According to r2SCAN+SOC, SrZnBiF (P4/nmm, #129) has a calculated band-gap energy of 0.00 eV.

According to GAM, Zn2SbTi3O8 (R-3m, #166) (under biaxial strain of +1% in the (10-10) plane) has a calculated band-gap energy of 0.00 eV.

According to r2SCAN, HfZr2VN4 (C2, #5) (FM ordering) has a calculated band-gap energy of 0.00 eV.

At the HSE06+D3(BJ) level, C4H9NO4Se (Pc, #7) (remark: doubtful: the cell isn't fully relaxed) shows a calculated band-gap energy of 5.21 eV.

At the r2SCAN level, Pb3ZnS4 (P-43m, #215) shows a calculated band-gap energy of 0.35 eV.

According to LDA, beta-AgGaO2 has a calculated band-gap energy of 0.23 eV. Experimentally, AgGaO2 (Pna21) has a band gap of 2.18 eV (β, cristobalite structure).

According to HSE06, Rb3NiH6 (Fm-3m, #225) has a calculated band-gap energy of 0.00 eV.

At the r2SCAN level, In5GaN5As (Cm, #8) (under biaxial strain of -1% in the (001) plane) shows a calculated band-gap energy of 0.00 eV.

According to r2SCAN, Zn6S2Te3Se (P1, #1) (at 2 gigapascals) has a calculated band-gap energy of 1.86 eV.

At the HSE06 level, Cu2PtNiAl4 (P4/mmm) shows a calculated band-gap energy of 0.00 eV.

According to r2SCANh, ordered Mg0.5Hg0.25Zn0.25S (I-42m, #121) has a calculated band-gap energy of 2.79 eV.

At the rSCAN level, Pb2HfNbO6 (P4/mmm, #123) shows a calculated band-gap energy of 0.00 eV.